Computed values

Calculations on germanium on the gallium sublattice at a threading mixed dislocation with b = 1/3⟨11-23⟩ in GaN in P63mc, no. 186 (Burgers vector 1/3⟨11-23⟩, line along [0001], glide plane (1-100), lowest core structure found, one defect per 10.4 Å of line) with HSE06 on r2SCAN geometries (remark: the same calculation in r2SCAN missed its lab check in Si; may not be converged with the cell's size) yield a binding energy to the dislocation (positive if they attract, charge +1) of 0.72 eV. Calculations on Al_Si at an a-type edge threading dislocation in SiC in P63mc, no. 186 (4H polytype, Burgers vector 1/3⟨11-20⟩, line along [0001], glide plane (1-100), lowest core structure found, one defect per 10.1 Å of line) with r²SCAN (remark: this method missed its lab check in Si; may not be converged with the cell's size; a better reconstructed core would probably bind less) yield a binding energy to the dislocation (positive if they attract, Fermi level 0.69 eV above the valence band) of 1.58 eV and a binding energy to the dislocation (positive if they attract, Fermi level 1.38 eV above the valence band) of 1.26 eV. Calculations on S substituting for As at the As-core Lomer edge dislocation in GaAs in F-43m, no. 216 (Burgers vector 1/2⟨110⟩, line along ⟨110⟩, glide plane (001), core structure: 5/7 ring, one defect per 16.0 Å of line) with dielectric-dependent r2SCAN hybrid on r2SCAN geometries (remark: the same calculation in r2SCAN missed its lab check in Si; includes the potential of a charged line, which depends on the cell; the crystal between the cell's cores is strongly sheared) yield a binding energy to the dislocation (positive if they attract, charge +1) of 0.38 eV. Calculations on O_i at the core of the undissociated 60° dislocation in Si in Fd-3m, no. 227 (Burgers vector 1/2⟨110⟩, line along ⟨110⟩, glide plane (111), core structure: glide set, with a 5/7 ring and its core atoms paired along the line, one defect per 15.4 Å of line) with HSE06 on r2SCAN geometries (remark: the same calculation in r2SCAN missed its lab check) yield a binding energy to the dislocation (positive if they attract, charge 0) of 1.46 eV. With GGA-PBEsol, we obtain for titanium replacing tungsten at the 71-degree mixed (1/2)⟨111⟩ dislocation in W in Im-3m, no. 229 (Burgers vector 1/2⟨111⟩, line along ⟨111⟩, glide plane (110), one defect per 8.2 Å of line) (remark: the same calculation in r2SCAN missed its lab check) a binding energy to the dislocation (positive if they attract) of 0.11 eV. With RPBE on PBEsol geometries, we obtain for O occupying an interstitial site at a ⟨100⟩ dislocation of edge character in Mo in Im-3m, no. 229 (Burgers vector ⟨100⟩, line along ⟨011⟩, glide plane (011), one defect per 8.9 Å of line) (remark: the same calculation in r2SCAN missed its lab check in other metals) a binding energy to the dislocation (positive if they attract) of 3.18 eV.